AgCuGeS2Te in Cm, monoclinic was studied in GGA-PBEsol (remark: without LO-TO splitting), where its highest zone-center phonon frequency equals 369 cm-1.